Q: What does PET-OMat-S+D3(BJ) (machine-learned potential) give for ZrICl (Cm)?
A: The average volume per atom is 27.4 Å³/atom.

Task: estimate the DFT-PBEsol result for rhombohedral Ir₃RhCo₄ (#160).
Answer: average volume per atom 12.5 Å³/atom

Task: estimate the vdW-DF2 result for Va_Te⁰ in monoclinic NaInSeTe (#9) (32-atom supercell, referenced to the pure elements) (remark: doubtful: it includes the strain energy of another functional's geometry).
Answer: E_form 0.81 eV

Q: What does DFT (r2SCAN) give for Va_Sn⁰ (4-fold site) in tetragonal Ba₂Zn₄AlSn₃ (#115) (cell size N_atoms = 30)?
A: The electronic DOS in a window of about ±0.4 eV centered on the Fermi energy is 0.313 states/eV per atom.

Q: What does WC give for orthorhombic HfTa₂C₂ (#71)?
A: The calculated band gap is 0.00 eV.

Task: estimate the hybrid DFT (HSE06) result for a neutral Y vacancy in Mg3Y3PdGa2 (P31m) (27-atom cell, from the pure elements) (remark: doubtful: it includes the strain energy of another functional's geometry).
Answer: E_form 3.69 eV

Q: What does SCAN give for the (10-10) surface of hexagonal YH3O3 (P63/m) (10.8 Å film) (remark: doubtful: it includes the strain energy of another functional's geometry)?
A: The specific surface energy is 0.38 J m⁻².

Task: estimate the HISS result for Fe_Co (site 4 of 8) in trigonal Rh₅Co₈Ni₃ (#156) (with 12.5% iron) (remark: doubtful: the cell isn't fully relaxed).
Answer: electronic DOS in a window of about ±0.4 eV centered on the Fermi energy 0.320 states/eV per atom, spin polarisation near the Fermi level -28.42 %, net spin magnetisation per cell 27.19 Bohr magnetons and largest local magnetic moment (spin contribution) 3.511 Bohr magnetons

Q: What does hybrid DFT (HSE06) give for In_Ga⁰ (site 1 of 2) in tetragonal ordered In₀.₁₂₅Ga₀.₇₅Al₀.₁₂₅N (#115) (cell size N_atoms = 32)?
A: The calculated widest band gap in the vicinity of the Fermi level is 2.651 eV and the calculated energy separation between the highest filled and lowest empty states is 2.651 eV.

Q: What does DFT-PBEsol give for a neutral Sr vacancy (next to 4 Au and 8 Zn) in Sr2AuZn3 (Fmmm) (36-atom cell)?
A: The electronic DOS in a window of about ±0.4 eV centered on the Fermi energy is 0.616 states/eV per atom.

Task: estimate the PET-OMat-S (machine-learned potential) result for tetragonal ScGeTe (#129).
Answer: formation enthalpy -0.80 eV atom⁻¹

Q: What does OFR2 give for Pd_Co in trigonal Co₂AlSi₂ (#164) (substitution level 1/12) (remark: doubtful: it includes the strain energy of another functional's geometry)?
A: The ΔE_sub is 0.48 eV.